WMo4As3P2 (space group Cm), +2% biaxial strain in the (010) plane by PBE => longest Mo–neighbour distance in the first coordination sphere 2.634 Å, εzz (z normal to the (010) plane) -1.575 %
TiTaMo2 (space group Imm2), +2% biaxial strain in the (100) plane by PBEsol => longest Mo–neighbour distance in the first coordination sphere 2.794 Å, εzz (z normal to the (100) plane) -1.564 %